We ran DFT (PBEsol) on MgLaCu2 [R-3m] and found that its enthalpy of formation is -0.13 eV/atom. When MgIn2 [P-62m] is calculated with hybrid DFT (HSE06) (remark: doubtful: it includes the strain energy of another functional's geometry), the enthalpy of formation is -0.03 eV/atom. When ordered Ti0.75Hf0.25 [P63/mmc] is calculated with hybrid DFT (HSE06), the enthalpy of formation is 0.03 eV/atom. We ran rVV10 on Sn3Se4TeS [Cm] and found that its enthalpy of formation is -0.28 eV/atom. We ran DFT (LDA) on Sn3CSi [R3m] (remark: doubtful: it includes the strain energy of another functional's geometry) and found that its enthalpy of formation is 0.57 eV/atom. We ran MS1 on SrAu3Ga2 [P6/mmm] and found that its enthalpy of formation is -0.58 eV/atom. When ordered Mg0.8Hg0.2S0.2Te0.8 [R3m] is calculated with DFT (LDA), the enthalpy of formation is -0.76 eV/atom. When BaSrCdF6 [Imm2] is calculated with hybrid DFT (HSE06), the enthalpy of formation is -3.44 eV/atom. We ran SevenNet-0 (machine-learned potential) on Li2PdO3 [C2/m] and found that its enthalpy of formation is -1.28 eV/atom. We ran DFT (r2SCAN) on Ca2Ga3 [Immm] and found that its enthalpy of formation is -0.48 eV/atom. We ran DFT (r2SCAN) on RbLaSe2 [P-3m1] and found that its enthalpy of formation is -2.06 eV/atom. When TaNiCu2 [P4mm] is calculated with DFT (r2SCAN), the enthalpy of formation is 0.01 eV/atom. We ran DFT (r2SCAN) on HfTi2Au [P4/mmm] and found that its enthalpy of formation is -0.24 eV/atom. We ran DFT (LDA) on CaPb2MoO6 [C2/m] (remark: doubtful: it includes the strain energy of another functional's geometry) and found that its enthalpy of formation is -2.19 eV/atom. We ran DFT (PBEsol) on ZrTi2Ag [P4/mmm] and found that its enthalpy of formation is 0.01 eV/atom. When InBiO2 [R-3m] is calculated with DFT (LDA), the enthalpy of formation is -1.37 eV/atom. We ran vdW-DF2 on ordered Mg0.75Cd0.25O [Pmmm] and found that its enthalpy of formation is -2.57 eV/atom. We ran N12 on Ta10NiIr [P-1] and found that its enthalpy of formation is -0.14 eV/atom. When CdGa2PbAs4 [I-42m] is calculated with LAK (remark: doubtful: it includes the strain energy of another functional's geometry), the enthalpy of formation is -0.24 eV/atom. We ran hybrid DFT (HSE06) on ScNi4In [F-43m] and found that its enthalpy of formation is -0.36 eV/atom. When CuGePSe [R3m] is calculated with SevenNet-0 (machine-learned potential), the enthalpy of formation is -0.15 eV/atom. When In3Al3P5As [P3m1] is calculated with BEEF-vdW (remark: doubtful: it includes the strain energy of another functional's geometry), the enthalpy of formation is -0.36 eV/atom. When W3N [P6322] is calculated with BEEF-vdW, the enthalpy of formation is 0.03 eV/atom. When Mg3HfTi2Ir3Al3 [Imm2] is calculated with DFT (LDA) (remark: doubtful: it includes the strain energy of another functional's geometry), the enthalpy of formation is -0.67 eV/atom. When Cs2MgPbSe2S2 [C2] is calculated with r2SCAN+SOC, the enthalpy of formation is -1.06 eV/atom. We ran hybrid DFT (HSE06) on NbRhCo4 [F-43m] and found that its enthalpy of formation is -0.22 eV/atom. When InCuSn [F-43m] is calculated with DFT (r2SCAN), the enthalpy of formation is -0.01 eV/atom. We ran rVV10 on V2ZrS5Te [P3m1] and found that its enthalpy of formation is -0.98 eV/atom. We ran DFT (PBEsol) on ordered InAs0.25P0.25Sb0.5 [I-4] and found that its enthalpy of formation is -0.12 eV/atom. We ran PET-OMat-S (machine-learned potential) on Ru5CoAl6 [P4/mmm] and found that its enthalpy of formation is -0.62 eV/atom. We ran DFT (r2SCAN) on ordered Mg0.5Cd0.5Te0.5S0.5 [Cm] and found that its enthalpy of formation is -1.02 eV/atom. When ordered Mg0.75Zn0.25SiO3 [C2] is calculated with r2SCAN+D3(BJ)-ATM (remark: doubtful: it includes the strain energy of another functional's geometry), the enthalpy of formation is -2.88 eV/atom.